LC-ωPBE gives Cd2Mg2SSe2Te (space group P1) (remark: doubtful: it includes the strain energy of another functional's geometry) a MgCdSeTe–MgCdSeS mixing energy (Cc endmembers as reference) of 12.40 meV atom⁻¹.